DFT results

Formula; Space group; Case; Method; Remark; Result
Hf(N(CH3)2)3(NH3)Cp adsorbed on Hf/N-terminated HfN(100); -; -; r2SCAN+rVV10//rev-vdW-DF2; "the same calculation in rev-vdW-DF2 missed its lab check; some starts fell apart, so it may be short-lived"; energy of formation from Hf(s), CH4(g), NH3(g) and H2(g) 6.76 eV
reaction SiH2Cl2* → SiHCl2* + H* on Si-terminated NbSi2(10-12) precovered with 7.8 CH3 per nm²; -; supercell area of 1.53 nm²; RPBE//rev-vdW-DF2; "the surface itself rearranges; the layer rearranges into a higher form than its reference, and a lower one may exist; may include a further rebuilding of the surface; the barrier may be far too high, as the top wasn't joined to the reactant; no saddle, as the path falls straight to the products"; height of the proposed path's energy maximum above the individually adsorbed products 1.63 eV
reaction SiH3CH3* → CH3* + SiH3* on Ni-terminated δ-Ni2Si(100) (axes b < a < c) precovered with 2.9 PF3 per nm²; -; supercell area of 1.05 nm²; rev-vdW-DF2; "not checked against measurements; it may split as it lands; the layer rearranges into a higher form than its reference, and a lower one may exist"; reaction energy for separately adsorbed reactants and products -0.04 eV
bond scission of adsorbed Ni(PF3)4 that gives Ni(PF3)3* and PF3* on the Al-terminated (10-11) surface of Ni2Al3; -; -; harmonic transition-state theory on RPBE//rev-vdW-DF2; "an adsorbate has partly split; only an estimate, as no saddle converged"; log10 of the reverse rate coefficient in s⁻¹ per surface site at 300 °C, for unit coverages of the reacting species -14.0
bare Si(100) in the buckled-dimer p(2×2) phase; -; reaction SiH2I2 → SiH2I* + I* (dissociative adsorption), cell area 1.18 nm²; rev-vdW-DF2//r2SCAN+rVV10; not checked against measurements; "initial-state adsorption energy ΔE_ads (negative if energetically favourable) -0.88 eV; ΔE from reactants at infinite separation to product -2.93 eV"
gaseous NbCl5(thf); -; name: pentachloro(tetrahydrofuran)niobium; ωB97M-V without VV10//ωB97X-D3(BJ); -; dipole moment 5.71 D
4H-SiC; P63mc; Sc on Si's site next to vanadium (V, which isn't a vacancy) on Si's site, in its lowest form at each charge; HSEsol; not checked against measurements; "lowest principal value of the force dipole tensor at defect charge q = 0 (positive when it dilates the crystal) 9.6 eV; second-largest principal component of the elastic dipole tensor for charge state 0 (positive if the defect expands the lattice) 18.3 eV; largest eigenvalue of the defect force-dipole tensor at charge 0 (positive when the defect expands the lattice) 20.2 eV"
bare θ-TaN(0001), ending in Ta; -; ordered monolayer of the amine C8H19N (R-NH2 → RNH2*, R = octyl), 4.48 molecules/nm², 1 per cell; BEEF-vdW on rev-vdW-DF2 geometries; not checked against measurements; work function of the unfunctionalized surface 5.26 eV
W; Im-3m, No. 229; V randomly substituted for W, defect-to-lattice-site ratio 25.0:100; DFT (PBEsol); -; "RMS atomic displacement from lattice sites 0.03 Å; maximum principal strain across cells, referenced to the volume-matched perfect crystal, with an uncertainty of up to 2 percentage points 0.2 %"
Zn on Al's site near the interface of amorphous Al2O3 on amorphous InGaZn4O7; -; 5.1 Å into the amorphous Al2O3 from interface 2, at a site bonded to 5 O; HISS; "one site in one model; a metastable level in HSE06; the same calculation in HSE06 missed its lab check"; Et − Ev (0/-1), a-InGaZn4O7 1.37 eV
wurtzite GaN; P63mc; Be on Ga's site, charge 0, spin 1/2, about C3v symmetry, nucleus: Ga with 4 N at 1.95 to 1.97 Å, 5.13 Å from the atom with the most spin, mean of 3 alike; PBEsol on HSE06 geometries; -; "⁶⁹Ga quadrupole coupling constant 2.72 MHz; net unpaired spin inside the atomic Voronoi polyhedron 0.002 electrons"
B_i near the a-SiO2/a-InGaZnO4 interface; -; 0.6 Å into the amorphous SiO2 from interface 2, bonded to 3 O at charge +3, bonded to 3 O at charge +1, Fermi level at the VBM of amorphous InGaZnO4, against α-rhombohedral B; r2SCAN meta-GGA; "one site in one model; includes a wider rearrangement of the stack; the defect moves or rebonds away from this site; not converged with the cell's size; an unsure charge correction; not checked against measurements"; defect formation energy in charge state +3 -6.65 eV
CoF2(s); P42/mnm; etch reaction CoF2(s) + 2 HCl(g) → CoCl2(g) + 2 HF(g); HSE06-D3(BJ)//r2SCAN+rVV10; only r2SCAN+rVV10 has a lab check's verdict; overall energy of reaction per atom etched 1.94 eV
CCCHC(CF)O(ads) → CCCHC(C)O(ads) + F(ads) on Al/Cu-terminated θ-CuAl2(101); -; -; rev-vdW-DF2; the surface itself rearranges; "length of the breaking C-F bond in the transition state 1.71 Å; absolute value of the transition-state imaginary frequency, frozen slab 282 cm⁻¹; q_Bader(ads) at the TS -4.63 e; zero-point energy correction to the forward activation energy -0.06 eV"
amorphous Ga2O3; -; "Ga atom (bonded to 4 O; 3.20 Å from the defect) at an O vacancy holding one H (charge +1; as H on metal; the missing O was bonded to 3 Ga; nearest metals Ga at 1.9 Å, Ga at 2.2 Å, Ga at 2.2 Å, Ga at 3.2 Å and Ga at 3.4 Å)"; r2SCAN meta-GGA; "such values missed their lab check; a learned potential made the glass"; "quadrupole interaction constant C_Q of the ⁷¹Ga nucleus -16.8 MHz; quadrupole asymmetry parameter η 0.41"
the product complex of the gas-phase ligand exchange WCl5 + GeH4 → WHCl4 + GeH3Cl; -; doublet; ωB97X-D3(BJ); -; "ΔS with respect to the free reactants at 298 K and 1 bar -126.4 J/(mol K); Hirshfeld partial charge summed over the first reactant's atoms -0.19 e; integrated spin density on the atoms of reactant 1 1.01"
reaction NiCp2(g) + 43/4 O2(g) → Ni(s) + 10 CO2(g) + 7/2 H2(g) + 3/2 H2O(g); -; -; rev-vdW-DF2; this method missed its lab check, putting depositions too far uphill; "reaction energy (electronic) -45.22 eV; ΔG_rxn (200 °C, each gas at 1 bar) -47.00 eV; ΔG_rxn (300 °C, each gas at 1 bar) -47.32 eV; ΔG_rxn (400 °C, each gas at 1 bar) -47.65 eV"
product complex of the gas-phase ligand exchange Ni(acac)2 + Al(CH3)3 → Ni(acac)(CH3) + Al(acac)(CH3)2; -; "triplet; acac: acetylacetonate"; ωB97X-D3(BJ); -; "d(O–Al) of the additional bond between the reactants 1.85 Å; Mayer bond order (MBO) of the additional O–Al bond linking the reactants 0.60; Hirshfeld partial charge summed over the first reactant's atoms 0.24 e; integrated spin density on the atoms of reactant 1 1.80"
Mg at an Mo site in a-Mo2C; -; sample mean, one value per site; RPBE on r2SCAN geometries; "not checked against measurements; a learned potential made the glass; only 2 sites gave a value; sites were chosen for an easy hop of the host's atom"; "binding energy to a neighboring Mo vacancy (positive = attractive) 0.51 eV; migration energy for exchange with a neighbouring Mo vacancy 0.21 eV; activation energy offset from molybdenum self-diffusion by vacancy hopping (migration energy difference minus vacancy binding energy) -1.38 eV"
HfZrO4; Pc, No. 7; pair made of a lanthanum-for-hafnium substitution and a tungsten-for-hafnium substitution, polar orthorhombic phase, Hf and Zr in alternate (001) planes, charge -2, spin 3/2, about C1 symmetry, nucleus: Zr with 7 O at 2.08 to 2.22 Å, 3.43 Å from the atom with the most spin; PBEsol on HSE06 geometries; "not checked against measurements; the sign means little, as η is near 1"; quadrupole interaction constant eQV_zz/h for zirconium-91 -19.5 MHz
hafnon (HfSiO4); -; bismuth-for-hafnium substitution, spin state with total moment 0 μB for defect charge +1 and 1 μB for defect charge 0; DD-r2SCAN; -; "trap level Et − Ev (0/+) 2.55 eV; trap depth Ec − Et (0/+) 6.03 eV"
rearranged form of amorphous HfO2 with F, then modified (O replaced by 2 F: 3.3 per nm²); -; recoil ejection of HfF5 from the surface, E_kick = 15.99 eV away from the surface along its normal, on HfF5 as a whole incl. bridging ligands, single run, 1 Hf-O, 1 Hf-F and 4 F-Hf anchoring bonds, Hf 2.21 Å below the topmost atom, 1.19 nm² cell, 0 K; r2SCAN molecular dynamics; "may be off, as the trajectory didn't conserve energy well; a learned potential made the glass"; "change in HfF5 height from 0 to 141.78 fs 3.52 Å; change in HfF5 height from 0 to 167.52 fs 4.03 Å; change in HfF5 height from 0 to 194.36 fs 4.54 Å; change in HfF5 height from 0 to 221.36 fs 5.05 Å; change in HfF5 height from 0 to 248.36 fs 5.55 Å; change in HfF5 height from 0 to 274.94 fs 6.03 Å"
post-reaction complex of the ligand exchange WOF4 + In(CH3)3 → WO(CH3)F3 + In(CH3)2F in the gas phase; -; calculated as a singlet; ωB97X-V; -; "separation of the indium and fluorine atoms between which the reaction forms a bond 2.16 Å; Mayer bond order (MBO) of the In–F bond created during the reaction 0.34"
hydroxylated monoclinic ZrO2(-111), with 4.5 bridging OH per nm²; -; "surface Zr atom (bonded to 6 O, and to C of the adsorbate; 1.6 Å below the adsorbate-free surface's top heavy atom) beside intact adsorbed Ru(EtCp)2, coverage 0.75 per nm²"; r2SCAN ΔSCF on r2SCAN+rVV10 geometries; "its lab check passed, but had no case like this; its calibration, in a metal, may not carry over; less sure for a transition metal in a compound"; EB(Zr 3d5/2) (adsorbate-free surface E_vac = 0, calibrated to one experimental line) 185.86 eV